First-principles data

DFT-PBEsol gives Al<sub>4</sub>Cu<sub>4</sub>Mo<sub>3</sub>V (I4mm) (P = 16 GPa) a mean atomic volume of 12.6 Å³/atom.

DFT-HSE06 gives GaInS<sub>2</sub> (P2<sub>1</sub>/m) (+2.4% isotropic strain within the (010) plane) a mean atomic volume of 30.5 Å³/atom.

BLYP predicts that Ca3GaAsO3 (P63/mmc) has a mean atomic volume of 21.6 Å³/atom.

MACE-MPA-0 (machine-learned potential) predicts that InTa<sub>3</sub> (Pm-3n) has a mean atomic volume of 18.6 Å³/atom.